Q: What does r²SCAN give for Y₃IrGa₃Si₂ (space group #189)?
A: The states at the Fermi level per eV per atom of its element (Y 4d) is 0.37, the states at the Fermi level per eV per atom of its element (Ir 5d) is 0.16, the states at the Fermi level per eV per atom of its element (Ga 4s) is 0.011, the states at the Fermi level per eV per atom of its element (Ga 4p) is 0.12 and the states at the Fermi level per eV per atom of its element (Si 3p) is 0.075.

Task: estimate the r2SCAN+rVV10 result for iodine trifluoride (space group #62).
Answer: gap slope with pressure -86.1 meV/GPa, calculated gap slope with log volume 1.91 eV, calculated least direct gap slope with log volume 1.42 eV and hydrostatic bulk modulus 22.2 GPa